Simulation summary

Al5NAsP2Sb in Cm
functional: HSE06 hybrid DFT
calculated band gap E_g: 0.00 eV

Sc3InAl2N6 in P-3m1
functional: SCAN0
calculated band gap E_g: 3.31 eV

InGaAl2P4 in P-42m, +2.4% strain along the [001] axis, no transverse cell relaxation
functional: HSE06 hybrid DFT
calculated band gap E_g: 2.18 eV

Sr3Ti2SnO9 in P-3m1
functional: HSE06 hybrid DFT
calculated band gap E_g: 4.19 eV